Calculated properties

hydroxylated monoclinic HfO₂(1̄11) slab carrying 2.3 terminal OH groups, 2.3 bridging OH groups and 2.3 H₂O molecules per square nanometer of surface, N atom (in C8H25N4Sn; bonded to 2 C and Sn; one of 2 alike) of reacted Sn(NMe2)4 (turned into C8H25N4Sn (with H from the slab, on Hf and O)), surface coverage 0.76 nm⁻²; r²SCAN ΔSCF on r²SCAN+rVV10 geometries (remark: its lab check passed, but had no case like this; other products may be lower); core-level N 1s binding energy (from the vacuum level of the adsorbate-free surface, calibrated to one measured line) 402.50 eV
clean (110)-oriented InP surface, N atom (bonded to 2 C and Hf; one of 2 alike) of intact adsorbed Hf(NMe2)4, surface coverage 0.68 nm⁻²; HSE06 ΔSCF on r²SCAN+rVV10 geometries (remark: its lab check passed, but had no case like this); core-level N 1s binding energy (from the vacuum level of the adsorbate-free surface, calibrated to one measured line) 402.88 eV